DFT results

## orthorhombic NbTiN₂ [Pmmn]
r2SCAN results
G-modulus: 171 GPa
elastic modulus (E): 433 GPa

## SrInSnH [P3m1]
r2SCAN+rVV10 results
G-modulus: 29 GPa
elastic modulus (E): 70 GPa

## rhombohedral ordered KBr₀.₅Cl₀.₅ [R3̄m]
r2SCAN results
G-modulus: 10 GPa
elastic modulus (E): 24 GPa

## ZnInSiAs3 [Cm]
r2SCAN+rVV10 results
G-modulus: 39 GPa
elastic modulus (E): 99 GPa

## monoclinic Be₃₅CuSe₃₆ [Cm]
r2SCAN results
G-modulus: 26 GPa
elastic modulus (E): 68 GPa

## tetragonal Pt₄KGe₂ [P4₂/mnm]
r2SCAN+rVV10 results
G-modulus: 57 GPa
elastic modulus (E): 153 GPa

## rhombohedral TaAl₃₁O₄₈ [R3]
r2SCAN results
G-modulus: 141 GPa
elastic modulus (E): 356 GPa

## orthorhombic Zn₂CaF₆ [Pbcn]
r2SCAN results
G-modulus: 36 GPa
elastic modulus (E): 95 GPa

## orthorhombic GaNb₆C₄ [Cmcm]
r2SCAN results
G-modulus: 138 GPa
elastic modulus (E): 346 GPa

## Th2Hg [I4/mcm]
r2SCAN results
G-modulus: 27 GPa
elastic modulus (E): 72 GPa

## YZr5N6 [C2/m]
r2SCAN+rVV10 results
G-modulus: 158 GPa
elastic modulus (E): 392 GPa

## beta-calcium metasilicate [P1̄]
r2SCAN results
G-modulus: 51 GPa
elastic modulus (E): 131 GPa

## triclinic ReW₁₂Sc₇O₄₈ [P1]
r2SCAN results
G-modulus: 25 GPa
elastic modulus (E): 61 GPa

## tetragonal HgPd₁₂Th₃ [P4/mmm]
r2SCAN results
G-modulus: 55 GPa
elastic modulus (E): 146 GPa

## pyrite-type MgTe2 [Pa-3]
r2SCAN+rVV10 results
G-modulus: 26 GPa
elastic modulus (E): 66 GPa

## rock-salt zinc sulfide
r2SCAN results
G-modulus: 54 GPa
elastic modulus (E): 138 GPa
expt.: ZnS (sphalerite, F-43m): shear modulus 31.5 GPa (298 K); ZnS (zinc blende, F-43m): Young's modulus 74.5 GPa